{"compound": "Ni2PtSc3", "space_group": "P4/mmm", "method": "MACE-MPA-0 (machine-learned potential)", "cell volume per atom [A^3/atom]": 16.6}
{"compound": "Y3Si7", "space_group": "Cmmm", "method": "r2SCAN", "cell volume per atom [A^3/atom]": 19.1}
{"compound": "ordered Hf0.5Zr0.5V3Ge2", "space_group": "Amm2", "system": "+2.4% biaxial strain in the (001) plane", "method": "HSE06", "cell volume per atom [A^3/atom]": 15.7}
{"compound": "AsF6Tl", "space_group": "R-3", "method": "PBEsol", "cell volume per atom [A^3/atom]": 16.4}
{"compound": "Ga4NP2Sb", "space_group": "Pmm2", "method": "PET-MAD-S 1.6 (machine-learned potential)", "cell volume per atom [A^3/atom]": 19.5}
{"compound": "NbNi7", "space_group": "Fm-3m", "method": "PBEsol", "cell volume per atom [A^3/atom]": 11.2}
{"compound": "MnTiV2", "space_group": "Fm-3m", "method": "HSE06", "cell volume per atom [A^3/atom]": 12.8}
{"compound": "ordered Mg0.5Cd0.5S0.5Se0.25Te0.25", "space_group": "Amm2", "method": "r2SCAN", "cell volume per atom [A^3/atom]": 27.2}
{"compound": "ordered RbCuS0.5Te0.5", "space_group": "Amm2", "method": "r2SCAN", "cell volume per atom [A^3/atom]": 34.4}
{"compound": "ordered HfPtS1.5Se2.5", "space_group": "P3m1", "system": "-1% uniaxial strain along [1-100]", "method": "r2SCAN+D3(BJ)", "cell volume per atom [A^3/atom]": 22.3}
{"compound": "CoCu", "space_group": "P-3m1", "system": "at 15 GPa", "method": "PET-OMat-S (machine-learned potential)", "cell volume per atom [A^3/atom]": 10.4}
{"compound": "La2PtNi3", "space_group": "R-3m", "method": "HSE06", "cell volume per atom [A^3/atom]": 17.3}
{"compound": "CoGe2Ir2PtSi6", "space_group": "Pm", "system": "-3% biaxial strain in the (001) plane", "method": "HSE06", "cell volume per atom [A^3/atom]": 14.9}
{"compound": "Co4Mn3Si", "space_group": "P4/mmm", "method": "r2SCAN", "cell volume per atom [A^3/atom]": 11.3}
{"compound": "Mo2NbTe8W", "space_group": "Pmm2", "method": "r2SCAN+rVV10", "cell volume per atom [A^3/atom]": 26.1}
{"compound": "Ag2MgO4Si", "space_group": "I-4", "system": "at 6 GPa", "method": "PET-MAD-S 1.6 (machine-learned potential)", "cell volume per atom [A^3/atom]": 12.4}